Computed values

At the PBE level, Fe2PAs (P-6m2) shows an average DOS within approximately ±0.2 eV of the Fermi level of 1.010 states/eV per atom and an average Fermi velocity of 2.695 10⁵ m/s.
At the LDA level, Au2MnBa (P4/mmm) shows an average DOS within approximately ±0.2 eV of the Fermi level of 0.678 states/eV per atom, an average Fermi velocity of 4.615 10⁵ m/s, a spin polarization P close to the Fermi level of -43.15 % and a largest single-site spin moment (m_max) of 3.895 μ_B.